Calculations on CN₆O in Pnma, no. 62 (at 3 GPa) with vdW-DF3-opt1 yield a theoretical band gap of 3.3 eV.
Calculations on MnNi₇ in Fm-3m, no. 225 with MACE-MPA-0 (machine-learned potential) yield a cell volume per atom of 11 Å³ per atom.
Calculations on Ba₂CaNbS₆ in C2/m, no. 12 with SevenNet-0 (machine-learned potential) yield a lowest optical-branch frequency at the BZ center (negative for an imaginary mode) of 39.93 cm⁻¹.
With r²SCAN+rVV10, we obtain for TiVMn₂S₈ in P1, no. 1 a cell volume per atom of 18 Å³ per atom.
Calculations on La2Pt2SiGe3 in Amm2 (+1.5% uniaxial strain along [001]) with DFT (PBEsol) yield a cell volume per atom of 20 Å³ per atom.
With DFT-LDA, we obtain for Pb₂ZrHfO₆ in P4mm, no. 99 a formation energy from the elements of -2.8 eV atom⁻¹.
Calculations on Co₄Ga₃Sn in P4/mmm, no. 123 (uniaxially strained by -1.5% along [100]) with r2SCAN meta-GGA yield a cell volume per atom of 12 Å³ per atom.
With DFT (PBEsol), we obtain for AgAlSe2O8 in C2/m (at 2 GPa) (remark: doubtful) a mh* (harmonic average over directions) of 4.219 m_e.
With r2SCAN meta-GGA, we obtain for YTiPt6 in P4/mmm (+2.25% shear strain between [110] and [001]) an average nearest-neighbor distance of 2.752 Å, a shortest Y–neighbor distance in the first coordination shell of 2.838 Å and a maximum first-shell bond length around yttrium of 2.954 Å.
With rSCAN, we obtain for Mg2Ge3 in C2/m (remark: doubtful) a density of electronic states g(E) within roughly 0.2 eV on either side of the Fermi level of 0.315 states/eV per atom.
With HSE06 hybrid DFT, we obtain for Cu₃AlGa₂Te₆ in Cm, no. 8 (Cm chemical order, 40% hetero-pairs) (remark: doubtful: it includes the strain energy of another functional's geometry) a formation energy from the elements of -0.4 eV atom⁻¹.
Calculations on ZrCuAl in P-62m, no. 189 with HSE06 hybrid DFT (remark: without LO-TO splitting) yield an ω_max(Γ) of 339 cm⁻¹.